{"formula": "trigonal CrTiZr4N6", "sg": "No. 156", "case": "C substituting for N (C_{N}) (site 3 of 6), sublattice concentration 1/24", "xc": "DFT-PBEsol", "density of states within about 0.4 eV of the Fermi energy [states/eV per atom]": 0.322, "near-E_F spin polarization [%]": -10.10, "net μ_spin per cell [μB]": 7.928, "largest atomic spin magnetic moment [μB]": 1.869}
{"formula": "monoclinic Al9WNbTi", "sg": "No. 8", "case": "Hf substituting for Nb (Hf_{Nb}), sublattice concentration 1/5", "xc": "r²SCAN+SOC", "density of states within about 0.4 eV of the Fermi energy [states/eV per atom]": 0.233}
{"formula": "tetragonal Pt2Rh4Sc2B", "sg": "No. 139", "case": "Cl substituting for B (Cl_{B}), sublattice concentration 1/4", "xc": "DFT-PBEsol", "density of states within about 0.4 eV of the Fermi energy [states/eV per atom]": 0.596}
{"formula": "cubic AlCoMoTi", "sg": "No. 216", "xc": "DFT-PBEsol", "density of states within about 0.4 eV of the Fermi energy [states/eV per atom]": 1.205, "near-E_F spin polarization [%]": 0.89, "largest atomic spin magnetic moment [μB]": 1.231}
{"formula": "hexagonal Lu5Ge3O", "sg": "No. 193", "case": "neutral Ge vacancy (V_{Ge}), 36-atom supercell", "xc": "hybrid DFT (HSE06)", "density of states within about 0.4 eV of the Fermi energy [states/eV per atom]": 0.360}
{"formula": "hexagonal Ti3Sc", "sg": "No. 194", "xc": "DFT (r2SCAN)", "density of states within about 0.4 eV of the Fermi energy [states/eV per atom]": 1.128}
{"formula": "Co8NiB2Si4", "sg": "I-42m", "xc": "hybrid DFT (HSE06)", "density of states within about 0.4 eV of the Fermi energy [states/eV per atom]": 0.429}
{"formula": "Cu3Sn", "sg": "P63/mmc", "case": "Au substituting for Sn, 25% Au", "xc": "r²SCAN+SOC", "density of states within about 0.4 eV of the Fermi energy [states/eV per atom]": 0.278}
{"formula": "Mg3Ru", "sg": "I4/mmm", "case": "neutral Ru-on-Mg antisite (site 2 of 3), 32-atom cell", "xc": "DFT (r2SCAN)", "density of states within about 0.4 eV of the Fermi energy [states/eV per atom]": 0.612}
{"formula": "trigonal CuAgAuY3Mg3", "sg": "No. 143", "case": "neutral interstitial B atom (B_{i}), 27-atom supercell", "xc": "HISS", "density of states within about 0.4 eV of the Fermi energy [states/eV per atom]": 0.572}
{"formula": "trigonal TaHf3Se8", "sg": "No. 164", "xc": "HSE06+D3(BJ)", "density of states within about 0.4 eV of the Fermi energy [states/eV per atom]": 0.203}
{"formula": "hexagonal Hf5Ge3", "sg": "No. 193", "case": "vanadium substituting for Ge, sublattice concentration 1/12", "xc": "hybrid DFT (HSE06)", "density of states within about 0.4 eV of the Fermi energy [states/eV per atom]": 0.414}
{"formula": "rhombohedral W3Ta4", "sg": "No. 166", "xc": "DFT (LDA)", "density of states within about 0.4 eV of the Fermi energy [states/eV per atom]": 0.840}
{"formula": "L21 InCu2Ce", "xc": "DFT-PBEsol", "density of states within about 0.4 eV of the Fermi energy [states/eV per atom]": 2.054}
{"formula": "tetragonal Hf2Si", "sg": "No. 140", "xc": "SCAN", "density of states within about 0.4 eV of the Fermi energy [states/eV per atom]": 0.439}
{"formula": "Mg3RhPt2", "sg": "P-3m1", "case": "neutral Pt vacancy (site 2 of 3), 48-atom cell", "xc": "rev-vdW-DF2", "density of states within about 0.4 eV of the Fermi energy [states/eV per atom]": 0.291}
{"formula": "Pt8In2P", "sg": "P4/mmm", "case": "neutral In-on-Pt antisite (site 3 of 3), 33-atom cell", "xc": "mBEEF", "density of states within about 0.4 eV of the Fermi energy [states/eV per atom]": 0.301}
{"formula": "monoclinic Si5C", "sg": "No. 10", "case": "neutral C vacancy (V_{C}), 48-atom supercell", "xc": "HSEsol", "density of states within about 0.4 eV of the Fermi energy [states/eV per atom]": 0.119}
{"formula": "monoclinic Ti5SeS3", "sg": "No. 8", "xc": "DFT (r2SCAN)", "density of states within about 0.4 eV of the Fermi energy [states/eV per atom]": 0.721, "mixing enthalpy with respect to I4/m Ti5Se4 and I4/m Ti5S4 [meV/atom]": 1.910}
{"formula": "monoclinic V3Ti2C4", "sg": "No. 12", "case": "Ta substituting for vanadium (Ta_{V}) (6-fold site), sublattice concentration 1/9", "xc": "DFT (LDA)", "density of states within about 0.4 eV of the Fermi energy [states/eV per atom]": 0.429}
{"formula": "monoclinic Al3Sc5", "sg": "No. 12", "case": "Ga substituting for Al (Ga_{Al}) (next to 12 Sc), sublattice concentration 1/12", "xc": "HISS", "density of states within about 0.4 eV of the Fermi energy [states/eV per atom]": 0.568}
{"formula": "tetragonal Sn6Ni4Y", "sg": "No. 121", "xc": "r²SCAN+SOC", "density of states within about 0.4 eV of the Fermi energy [states/eV per atom]": 0.523}
{"formula": "orthorhombic GaCo6Fe5", "sg": "No. 71", "case": "neutral Fe-on-Co antisite (Fe_{Co}) (next to 6 Co, 6 Fe and 2 Ga), 24-atom supercell", "xc": "DFT-PBEsol", "density of states within about 0.4 eV of the Fermi energy [states/eV per atom]": 0.699, "near-E_F spin polarization [%]": -46.17, "net μ_spin per cell [μB]": 46.45, "largest atomic spin magnetic moment [μB]": 2.794}
{"formula": "In6GaBi", "sg": "P4/mmm", "case": "Hg substituting for In (next to 4 Ga and 8 In), 1 in 24", "xc": "DFT (r2SCAN)", "remark": "doubtful", "density of states within about 0.4 eV of the Fermi energy [states/eV per atom]": 0.413}
{"formula": "LaPt2Zn2", "sg": "I4/mmm", "xc": "DFT-PBEsol", "density of states within about 0.4 eV of the Fermi energy [states/eV per atom]": 0.443}
{"formula": "hexagonal Sn5GaMn6Zr", "sg": "No. 187", "case": "neutral Sn vacancy (V_{Sn}) (site 1 of 4), 39-atom supercell", "xc": "BEEF-vdW", "density of states within about 0.4 eV of the Fermi energy [states/eV per atom]": 0.853, "near-E_F spin polarization [%]": -22.55, "largest atomic spin magnetic moment [μB]": 2.893}
{"formula": "orthorhombic SnPt4La2Si3", "sg": "No. 21", "xc": "r²SCAN+rVV10", "density of states within about 0.4 eV of the Fermi energy [states/eV per atom]": 0.477}
{"formula": "Cu12AlSn3", "sg": "P-6m2", "xc": "DFT (r2SCAN)", "density of states within about 0.4 eV of the Fermi energy [states/eV per atom]": 0.284}
{"formula": "SrCaNiZn", "sg": "R3m", "xc": "hybrid DFT (HSE06)", "density of states within about 0.4 eV of the Fermi energy [states/eV per atom]": 0.537}
{"formula": "rhombohedral Sc8P3S4O", "sg": "No. 166", "case": "B substituting for S (B_{S}) (site 1 of 2), sublattice concentration 1/8", "xc": "r²SCAN+SOC", "density of states within about 0.4 eV of the Fermi energy [states/eV per atom]": 0.352}
{"formula": "γ2-Al8Mn5", "xc": "HSE12s", "density of states within about 0.4 eV of the Fermi energy [states/eV per atom]": 0.387, "near-E_F spin polarization [%]": -20.43, "largest atomic spin magnetic moment [μB]": 4.402}
{"formula": "tetragonal ordered Zr0.25Ti0.75Pd3", "sg": "No. 123", "case": "neutral Pd vacancy (V_{Pd}) (site 4 of 5), 32-atom supercell", "xc": "hybrid DFT (HSE06)", "remark": "doubtful: the average over energy may be far from the value at the Fermi level itself, and can even change the other way", "density of states within about 0.4 eV of the Fermi energy [states/eV per atom]": 0.518}